formula & symmetry & method & total magnetic moment per atom [μ_B/atom] \\
\hline
orthorhombic In$_{10}$Ge$_{2}$O$_{19}$ & Cmc2$_{1}$ & HSE06 & 0.00 \\